First-principles data

## H interstitial near the o-HfO2(100)/a-SiO2 interface, 6.1 Å into the orthorhombic HfO2 from interface 2, bonded to 1 O at charge +1, bonded to 2 Hf at charge -1
HISS results
remark: one site in one model; its depth differs with its charge; the same calculation in HSE06 missed its lab check
ε(+1/-1) − E_VBM (orthorhombic HfO2): 4.66 eV

## O vacancy close to the o-HfO2(100)/a-Al2O3 heterointerface, 0.1 Å into the orthorhombic HfO2 from interface 2, at a site bonded to 1 Al + 2 Hf
HISS results
remark: one site in one model; a metastable level in HSE06; the same calculation in HSE06 missed its lab check
ε(+2/+1) − E_VBM (orthorhombic HfO2): 5.33 eV
ε(+1/0) − E_VBM (orthorhombic HfO2): 4.67 eV
ε(0/-1) − E_VBM (orthorhombic HfO2): 6.30 eV